First-principles data

Q: What does HSE06+D3(BJ) give for rhombohedral ordered MoS₀.₅SeTe₀.₅ (R3m, rhombohedral) (+1.2% equibiaxial strain in (0001))?
A: The calculated smallest direct gap is 0.872 eV.

Q: What does TASK give for orthorhombic ordered Mg₀.₄Cd₀.₆Se₀.₄Te₀.₆ (Imm2, orthorhombic)?
A: The calculated smallest direct gap is 2.438 eV.